Simulation summary

DFT-r2SCAN predicts that Rh5Ge3 (R-3m) has an E_form of -0.48 eV atom⁻¹. r2SCAN+rVV10 predicts that Na2AsSe2S (C2/m) has an E_form of -0.78 eV atom⁻¹. r2SCAN+rVV10 gives Ta32Se5S8 (Imm2) an E_form of -0.53 eV atom⁻¹. DFT-r2SCAN predicts that double perovskite strontium aluminum tantalate has an E_form of -3.37 eV atom⁻¹. r2SCAN+rVV10 gives BaAuC4 (P6/mmm) an E_form of -0.30 eV atom⁻¹. DFT-r2SCAN predicts that Tl3In3WO12 (R3) has an E_form of -1.52 eV atom⁻¹. DFT-r2SCAN gives RbB4CN3 (Pmma) an E_form of -1.02 eV atom⁻¹. r2SCAN+rVV10 gives ScCr5Te9 (P6_322) an E_form of -0.53 eV atom⁻¹. DFT-r2SCAN predicts that NaCa2YO4 (I-42m) has an E_form of -3.12 eV atom⁻¹. r2SCAN+U gives nickel(II) antimonate (P4_2/mnm) an E_form of -1.62 eV atom⁻¹. DFT-HSE06 gives Mg2InSbTe2 (Cmc21) an E_form of -0.73 eV atom⁻¹. DFT-r2SCAN predicts that Hf3GaPbB3 (P321) has an E_form of -0.71 eV atom⁻¹. DFT-r2SCAN predicts that Ni5PdAl2 (P4/mmm) has an E_form of -0.44 eV atom⁻¹. DFT-r2SCAN gives Ti2Ta9S2 (I4/mmm) an E_form of -0.47 eV atom⁻¹. DFT-r2SCAN predicts that ScAg12 (Im-3) has an E_form of 0.04 eV atom⁻¹. DFT-r2SCAN gives Hf3SnO7 (Pca2_1) an E_form of -3.33 eV atom⁻¹. r2SCAN+rVV10 gives zinc blende magnesium telluride an E_form of -1.03 eV atom⁻¹. Experimentally, MgTe (wurtzite, P63mc) has a formation enthalpy of -209.3 kJ/mol (298 K). DFT-r2SCAN gives Sr4Ti3GeO12 (P4/mnc) an E_form of -3.21 eV atom⁻¹. r2SCAN+rVV10 predicts that Cd5(SH)S4Cl (Pmn2_1) has an E_form of -0.77 eV atom⁻¹. r2SCAN+rVV10 gives La3IrC4 (C2/m) an E_form of -0.44 eV atom⁻¹. DFT-r2SCAN predicts that Mg5O4F2 (P-3m1) has an E_form of -3.17 eV atom⁻¹. DFT-r2SCAN gives NaLa3O5 (R-3m) an E_form of -3.30 eV atom⁻¹. r2SCAN+rVV10 gives ordered Hg0.5Cd0.5As2 (Pc) an E_form of -0.03 eV atom⁻¹. DFT-r2SCAN gives Zr2TaC3 (Immm) an E_form of -0.93 eV atom⁻¹.